Simulation summary

compound	case	functional	remark	result
polar orthorhombic (Pca21) HfO<sub>2</sub> with Sr on 6.25% of the cation sites and compensating vacancies on 3.12% of the O sites, with the dopants filling adjacent cation planes in turn, normal to the polar phase's b axis	no applied stress or strain, modeled with a Hf<sub>30</sub>Sr<sub>2</sub>O<sub>62</sub> cell	HSE	not checked against measurements	Hill-averaged bulk modulus 172 GPa; VRH shear modulus 96 GPa
EI fragmentation CHF<sub>2</sub>CF<sub>2</sub>CH<sub>2</sub>F + e⁻ → [CHF<sub>2</sub>]⁺ + CH<sub>2</sub>FCF<sub>2</sub> + 2e⁻ (gas phase)	parent molecule: 1,1,2,2,3-pentafluoropropane	r2SCAN-D4//ωB97X-D3(BJ)	-	E<sub>th</sub> (thermochemical, 0 K) 12.39 eV
gaseous In(NEtMe)3	name: tris(ethylmethylamido)indium	ωB97M-V//ωB97X-D3(BJ)	-	weight of N-centered 2p orbitals in the vertical-ionization hole orbital 76 %; weight of H-centered 1s orbitals in the vertical-ionization hole orbital 18 %; root-mean-square radius of the orbital emptied on vertical ionisation 1.9 Å
reaction cod* + O* → cyclo[CH2CH2CHCHCH2CHCHCH]* + OH* on Rh(211)	cod: 1,5-cyclooctadiene	optB88-vdW//rev-vdW-DF2	the same calculation in rev-vdW-DF2 missed its lab check	barrier height from the separately adsorbed reactants 1.52 eV